DFT results

| Crystal | Space group | Theory | Result |
|---|---|---|---|
| rhombohedral FH4Li5 | R-3m | r2SCAN meta-GGA | ab-plane hole mass 1.1 m_e; mh* along c 1.3 m_e |
| monoclinic Au5Si2Te7 | C2 | r2SCAN+rVV10 | average partial charge on gold by Bader partitioning -0.25 e; average partial charge on silicon by Bader partitioning 0.70 e; average partial charge on tellurium by Bader partitioning -0.02 e |
| monoclinic MoS4Ta | Cm | r2SCAN+rVV10 | C46 -13.1 GPa |
| orthorhombic BeHfRb2Se4 | Fddd | r2SCAN meta-GGA | r2SCAN band gap without spin-orbit coupling 2.82 eV |